Calculated properties

According to r²SCAN, Sr₂Ag(PO₄)₂ (No. 12) (at 600 K) has a cubic-to-harmonic force ratio in percent at classical thermal displacements of 21, a % of heat-carrying phonon scattering from 4ph processes of 23 and an off-diagonal contribution to lattice thermal conductivity in percent of 31. At the r²SCAN+rVV10 level, K3CuS2 (R-3c) (at 300 K) shows a cubic-to-harmonic force ratio in percent at classical thermal displacements of 27, a % of heat-carrying phonon scattering from 4ph processes of 9 and an off-diagonal contribution to lattice thermal conductivity in percent of 9. At the r²SCAN level, SrS2 (I4/mcm) (at 300 K) shows a cubic-to-harmonic force ratio in percent at classical thermal displacements of 19, a % of heat-carrying phonon scattering from 4ph processes of 7 and an off-diagonal contribution to lattice thermal conductivity in percent of 3. According to r²SCAN, Al4GeO8 (C2/m) (at 300 K) has a cubic-to-harmonic force ratio in percent at classical thermal displacements of 12, a % of heat-carrying phonon scattering from 4ph processes of 3 and an off-diagonal contribution to lattice thermal conductivity in percent of 2.